Computed values

When Sc4La2As2S in Cm, no. 8 is calculated with rev-vdW-DF2, the calculated band-gap energy is 0.00 eV.

When intermetallic Ca2Ag2CuNi7 in Pm, no. 6 is calculated with DFT (PBEsol), the formation energy is -0.06 eV atom⁻¹.

When BaSrH2Br4 in P1 (P1 order with 50% unlike pairs) is calculated with PBE0 (remark: doubtful: it includes the strain energy of another functional's geometry), the energy per atom referenced to the Pm atomic arrangement is 4.633 meV atom⁻¹.

When InAl3Sb3As in P3m1 (-1% biaxial strain in the (11-20) plane) is calculated with MS-B86bl, the strain energy is 1.898 meV atom⁻¹ and the ⟨σ∥⟩ (tension positive) is -1.060 GPa.